Calculated properties

At the PBE level, the (11-20) facet of rhombohedral MgZnSe2 (R3m) (4.1-Å-thick slab) shows an ionization potential of 6.11 eV.

As measured, TlI (Cmcm) has an ionisation energy of 5.6 eV (photoelectric emission). At the PBE level, an isolated sheet of orthorhombic TlI (Cmcm) (4L) shows an ionization potential of 4.93 eV.

According to PBE, the (0001) facet of quartz-type GeO2 (5.7-Å-thick slab) has an ionization potential of 8.25 eV.

At the PBE level, the (11-20) surface of InGaNAs (R3m) (7.4 Å film) shows an ionization potential of 4.59 eV.

According to PBE0@PBE, the (11-20) facet of rhombohedral AgTaO3 (R-3c) (5.5-Å-thick slab) has an ionization potential of 7.13 eV.

According to r²SCAN, the (100) facet of orthorhombic SiWO4 (Cmmm) (12.7-Å-thick slab) has an ionization potential of 5.38 eV.

According to LDA, the (11-20) facet of CuPt-ordered InGaP2 (6.0-Å-thick slab) has an ionization potential of 5.54 eV.

In the lab, SiO2 (amorphous) shows an ionisation energy of 9.4 eV. At the PBEsol level, the (001) facet of low cristobalite (SiO2) (7.0-Å-thick slab) shows an ionization potential of 8.08 eV.

At the revPBE level, the (11-20) facet of CuPt-type Ga2AsSb (8.5-Å-thick slab) shows an ionization potential of 4.55 eV.

At the PBEsol level, the (10-10) facet of trigonal Cu2InGaO4 (P-3m1) (8.2-Å-thick slab) shows an ionization potential of 5.04 eV.

In experiments on BiSeI (Pnma), the ionisation energy is 6.3 eV (approximate, BiOI contamination on sample surface). According to PBEsol, the (010) facet of orthorhombic BiSeI (Pnma) (8.4-Å-thick slab) has an ionization potential of 5.86 eV.

In the lab, TiO2 (anatase, I41/amd) shows an ionisation energy of 7.3 eV (valence band maximum relative to vacuum). At the PW91 level, the (10-11) facet of hexagonal TiO2 (P6_222) (7.8-Å-thick slab) shows an ionization potential of 7.94 eV.